[LAK on r2SCAN geometries] a-InGaZnO (In:Ga:Zn = 2:3:1), O atom (bonded to 3 In and 1 Zn; 2.94 Å from the defect) at an O vacancy (charge +2; the missing O was bonded to 2 In, 1 Ga and 1 Zn; nearest metals In at 2.0 Å, Zn at 2.0 Å, In at 2.4 Å, Ga at 2.6 Å and Ga at 3.6 Å) (remark: such values missed their lab check; a learned potential made the glass): quadrupole coupling C_Q of ¹⁷O = -3.79 MHz
[LAK on r2SCAN geometries] amorphous In-Ga-Zn oxide (In:Ga:Zn = 3:2:1), O atom (bonded to 2 In and 1 Ga at 1.93 to 2.16 Å), defect-free, quenched sample 4 (remark: such values missed their lab check; a learned potential made the glass; the sign means little, as η is near 1): quadrupole coupling C_Q of ¹⁷O = 3.64 MHz
[LAK on r2SCAN geometries] amorphous Ga-Zn oxide (Ga:Zn = 2:1), O atom (bonded to 3 Ga and 1 Zn; 2.88 Å from the defect) at interstitial H (charge +1; as a hydroxyl; nearest metals Ga at 2.4 Å, Ga at 2.4 Å, Ga at 2.6 Å, Ga at 2.9 Å and Ga at 2.9 Å) (remark: such values missed their lab check; a learned potential made the glass; includes a lasting rearrangement of the glass): quadrupole coupling C_Q of ¹⁷O = -2.94 MHz
[LAK on r2SCAN geometries] amorphous ternary oxide containing indium and zinc in a mole ratio of 1 to 5, O atom (bonded to 1 In and 3 Zn; 2.96 Å from the defect) (the lower in coupling of 2 such) at an O vacancy (charge +2; the missing O was bonded to 2 In and 2 Zn; nearest metals Zn at 2.3 Å, Zn at 2.4 Å, In at 2.4 Å, In at 2.7 Å and Zn at 2.9 Å) (remark: such values missed their lab check; a learned potential made the glass): quadrupole coupling C_Q of ¹⁷O = -3.49 MHz
[HSE06 on r2SCAN geometries] amorphous In-Ga oxide (In:Ga = 1:2), O atom (bonded to 1 In and 2 Ga; 3.56 Å from the defect) at an O vacancy holding two H (charge +2; as one H on metal and a hydroxyl; the missing O was bonded to 2 In and 1 Ga; nearest metals Ga at 1.9 Å, In at 2.3 Å, In at 2.4 Å, In at 3.4 Å and Ga at 3.5 Å) (remark: such values missed their lab check; a learned potential made the glass; includes a lasting rearrangement of the glass): quadrupole coupling C_Q of ¹⁷O = 5.66 MHz
[HSE06 on r2SCAN geometries] amorphous ternary oxide containing indium and zinc in a mole ratio of 2 to 1, O atom (bonded to 3 In and 1 Zn; 3.19 Å from the defect) at an O vacancy (charge 0; the missing O was bonded to 3 In and 1 Zn; nearest metals In at 2.0 Å, In at 2.1 Å, In at 2.5 Å, Zn at 2.8 Å and In at 3.0 Å) (remark: such values missed their lab check; a learned potential made the glass; it may ionize in a larger cell): quadrupole coupling C_Q of ¹⁷O = 2.04 MHz
[r2SCAN meta-GGA] amorphous ternary oxide containing gallium and zinc in a mole ratio of 1 to 5, O atom (of a hydroxyl; neighbours Zn at 1.99 Å (which has 4 O), Zn at 2.03 Å (4 O), Zn at 2.31 Å (5 O); H at 0.966 Å; 0.97 Å from the defect) at an O vacancy holding two H (charge +2; as one H on metal and a hydroxyl; the missing O was bonded to 4 Zn; nearest metals Zn at 1.9 Å, Zn at 1.9 Å, Zn at 2.3 Å, Zn at 2.9 Å and Zn at 3.1 Å) (remark: such values missed their lab check; a learned potential made the glass): quadrupole coupling C_Q of ¹⁷O = -6.92 MHz, field-gradient asymmetry η = 0.71
[HSE06 on r2SCAN geometries] amorphous In-Ga-Zn oxide (In:Ga:Zn = 3:1:1), O atom (of a hydroxyl; neighbours Zn at 2.01 Å (which has 4 O), In at 2.12 Å (4 O), Zn at 2.18 Å (5 O); H at 1.013 Å; 1.01 Å from the defect) at interstitial H (charge -1; as a hydroxyl; nearest metals In at 2.3 Å, Zn at 2.3 Å, Zn at 2.6 Å, In at 2.7 Å and In at 2.8 Å) (remark: such values missed their lab check; a learned potential made the glass; it may ionize in a larger cell; metals trap two of the electrons, and in HSE06 such forms are almost never as stable as charge +1; the sign means little, as η is near 1): quadrupole coupling C_Q of ¹⁷O = 3.09 MHz, field-gradient asymmetry η = 0.99
[r2SCAN with semicore states] amorphous ternary oxide containing indium and gallium in a mole ratio of 1 to 1, O atom (bonded to 1 In and 2 Ga at 1.84 to 2.20 Å), undefected host, quenched structure no. 6 (remark: such values missed their lab check; a learned potential made the glass): quadrupole coupling C_Q of ¹⁷O = -6.02 MHz
[LAK on r2SCAN geometries] amorphous In-Zn oxide (In:Zn = 1:2), O atom (bonded to 1 In and 3 Zn; 3.31 Å from the defect) at interstitial H (charge +1; as a hydroxyl; nearest metals Zn at 2.2 Å, In at 2.5 Å, In at 2.7 Å, Zn at 2.8 Å and Zn at 2.9 Å) (remark: such values missed their lab check; a learned potential made the glass): quadrupole coupling C_Q of ¹⁷O = -1.56 MHz
[HSE06 on r2SCAN geometries] amorphous ternary oxide containing indium and zinc in a mole ratio of 1 to 1, O atom (bonded to 3 In and 1 Zn; to 4 In without the defect; 3.08 Å from the defect) at an O vacancy (charge +2; the missing O was bonded to 2 In and 2 Zn; nearest metals Zn at 2.1 Å, In at 2.3 Å, Zn at 2.5 Å, In at 3.0 Å and In at 3.6 Å) (remark: such values missed their lab check; a learned potential made the glass; includes a lasting rearrangement of the glass): quadrupole coupling C_Q of ¹⁷O = 3.49 MHz
[HSE06 on r2SCAN geometries] a-InGaZnO (In:Ga:Zn = 1:3:6), O atom (bonded to 1 In, 1 Ga and 1 Zn; 3.47 Å from the defect) at an O vacancy (charge +2; the missing O was bonded to 1 In and 3 Zn; nearest metals Zn at 2.2 Å, Zn at 2.2 Å, Zn at 2.3 Å, In at 2.4 Å and Zn at 3.0 Å) (remark: such values missed their lab check; a learned potential made the glass; includes a lasting rearrangement of the glass): quadrupole coupling C_Q of ¹⁷O = 3.04 MHz